DFT results

Task: estimate the r²SCAN, of the electrons alone, at long wavelengths result for TaLi₂SbO₆ [P2/c, #13].
Answer: refraction index 1.957 and refractive index anisotropy (Δn) 0.176

Q: What does r²SCAN, of the electrons alone, at long wavelengths give for GaLi₂NaF₆ [R3, #146]?
A: The refraction index is 1.419 and the refractive index anisotropy (Δn) is 0.004.

Q: What does r²SCAN, of the electrons alone, at long wavelengths give for CsBiO2 [C2/c]?
A: The refraction index is 1.901 and the refractive index anisotropy (Δn) is 0.286.

Q: What does r²SCAN, of the electrons alone, at long wavelengths give for InS₂H [Pmn2₁, #31]?
A: The refraction index is 2.345 and the refractive index anisotropy (Δn) is 0.163.

Task: estimate the r²SCAN, of the electrons alone, at long wavelengths result for NbTaK₂O₆ [Pm, #6].
Answer: refraction index 2.214 and refractive index anisotropy (Δn) 0.060
As measured, KTa0.5Nb0.5O3 (alloy) has a refractive index of 2.275 (film, at 488 nm).

Q: What does r²SCAN, of the electrons alone, at long wavelengths give for Cs2WO4 [Pnma]?
A: The refraction index is 1.631 and the refractive index anisotropy (Δn) is 0.013.

Task: estimate the r²SCAN, of the electrons alone, at long wavelengths result for LaTlF₄ [P4/mmm, #123].
Answer: refraction index 1.666 and refractive index anisotropy (Δn) 0.003

Task: estimate the r²SCAN, of the electrons alone, at long wavelengths result for BaHg(SCN)4 [I-4].
Answer: refraction index 1.880 and refractive index anisotropy (Δn) 0.265

Q: What does r²SCAN, of the electrons alone, at long wavelengths give for caesium aluminium molybdate [P3̄m1, #164]?
A: The refraction index is 1.676 and the refractive index anisotropy (Δn) is 0.034.

Q: What does r²SCAN, of the electrons alone, at long wavelengths give for Ca2MgTeO6 [R-3]?
A: The refraction index is 1.855 and the refractive index anisotropy (Δn) is 0.011.

Q: What does r²SCAN, of the electrons alone, at long wavelengths give for lithium metagermanate [Cmc2₁, #36]?
A: The refraction index is 1.694 and the refractive index anisotropy (Δn) is 0.036.
Measurements on it find a refractive index of 1.73 (orthorhombic, at 589 nm, single value).

Task: estimate the r²SCAN, of the electrons alone, at long wavelengths result for calcium imide [R3m, #160].
Answer: refraction index 2.106 and refractive index anisotropy (Δn) 0.131

Task: estimate the r²SCAN, of the electrons alone, at long wavelengths result for LiSbP2Se6 [P21].
Answer: refraction index 2.670 and refractive index anisotropy (Δn) 0.288

Q: What does r²SCAN, of the electrons alone, at long wavelengths give for Li2O2 [Pnnm]?
A: The refraction index is 1.590 and the refractive index anisotropy (Δn) is 0.141.

Q: What does r²SCAN, of the electrons alone, at long wavelengths give for Zn₃Na₇Cl₁₃ [P6₃, #173]?
A: The refraction index is 1.547 and the refractive index anisotropy (Δn) is 0.020.

Q: What does r²SCAN, of the electrons alone, at long wavelengths give for Tl₄LiF₅ [I4/m, #87]?
A: The refraction index is 2.036 and the refractive index anisotropy (Δn) is 0.052.

Q: What does r²SCAN, of the electrons alone, at long wavelengths give for HfZrO4 [P21/c]?
A: The refraction index is 2.216 and the refractive index anisotropy (Δn) is 0.059.

Q: What does r²SCAN, of the electrons alone, at long wavelengths give for CaCdSe₄C₄N₄ [C2, #5]?
A: The refraction index is 1.895 and the refractive index anisotropy (Δn) is 0.101.

Q: What does r²SCAN, of the electrons alone, at long wavelengths give for delafossite CuYO₂ [R3̄m, #166]?
A: The refraction index is 2.150 and the refractive index anisotropy (Δn) is 0.157.

Q: What does r²SCAN, of the electrons alone, at long wavelengths give for K2LiNbO4 [Amm2]?
A: The refraction index is 1.878 and the refractive index anisotropy (Δn) is 0.115.

Q: What does r²SCAN, of the electrons alone, at long wavelengths give for KNO [C2/m]?
A: The refraction index is 1.589 and the refractive index anisotropy (Δn) is 0.312.

Q: What does PBEsol, of the electrons alone, at long wavelengths give for Li₃ScB₂O₆ [P1̄, #2]?
A: The refraction index is 1.797 and the refractive index anisotropy (Δn) is 0.088.

Task: estimate the r²SCAN, of the electrons alone, at long wavelengths result for Ba₂Li₃F₇ [P4̄2₁m, #113].
Answer: refraction index 1.449 and refractive index anisotropy (Δn) 0.029

Task: estimate the r²SCAN, of the electrons alone, at long wavelengths result for LuBF₆ [P2₁/m, #11].
Answer: refraction index 1.399 and refractive index anisotropy (Δn) 0.054